Computed values

crystal, system, theory, remark, net number of Pt atoms deposited per unit area per cycle at 300 °C [atoms/nm²]
Pt(CH2CHCH2)2/O3 thermal ALD process for Pt on Pt(111), "doses: 10 Pa for 2 s then 100 Pa for 10 s, with 5 s purges", a mean-field microkinetic model on r2SCAN+rVV10//rev-vdW-DF2 (worse than guessing on published processes), "this model missed its lab check; the precursor already loosens a ligand as it lands; the model has no sink for the precursor's carbon, so any that stays limits growth; saturation is unsure, as dense layers rebuild the surface; self-limited growth, with solid C favoured; growth that counts as self-limited may still rise with the dose", 9.8